ordered CsCl0.5Br0.5 (P4/mmm) | PBE | volume: 39.8 A^3/atom
ordered Cd0.25Zn0.75S0.5Se0.5 (P3m1) | r2SCAN | lowest zone-centre optic mode frequency (negative when imaginary): 35.37 cm⁻¹
IrRh3 (P-6m2) | LDA | cell length a: 2.668 Å | unit-cell parameter c: 17.43 Å | mass density: 15.48 g/cc | mean nearest-neighbor separation: 2.662 Å
VPdNi (Imm2) | RPBE | density of states N(E) averaged over approximately EF ± 0.2 eV: 0.923 states/eV per atom | average Fermi velocity: 3.261 10⁵ m/s
HgSnCO (R3m) | r2SCAN | volume: 16.7 A^3/atom
MgCdZn2O4 (Amm2), +0.8% uniaxial strain along [010] | PET-OMat-S (machine-learned potential) | energy relative to the unstrained structure: 0.274 meV atom⁻¹ | uniaxial stress (+ tensile, − compressive): 0.777 GPa
WS2 (Pa-3), at 1 GPa | PBEsol | density of states N(E) averaged over approximately EF ± 0.4 eV: 1.016 states/eV per atom
ordered In0.5Al0.5P0.5As0.5 (R3m), biaxially strained by -1.5% in the (0001) plane, cell otherwise fixed | LDA (remark: without LO-TO splitting) | highest Γ-point phonon frequency: 407 cm⁻¹
Ge2SiN4 (Cc), +3.6% shear strain between [100] and [010] | PET-OMAD-S (machine-learned potential) | energy relative to the unstrained structure: 7.064 meV atom⁻¹ | tangential stress: 5.750 GPa
PbTiO3 (Amm2), under biaxial strain of -1% in the (100) plane | PBE | energy relative to the unstrained structure: 0.964 meV atom⁻¹ | mean in-plane stress (negative in compression): -1.126 GPa
WTi3O8 (C2/m), under biaxial strain of +2.25% in the (010) plane | LDA | calculated VBM–CBM gap: 0.00 eV
ordered PbZr0.5Ti0.5O3 (P4/mmm) | mBJ | calculated smallest valence-to-conduction band gap at the same k-point: 2.302 eV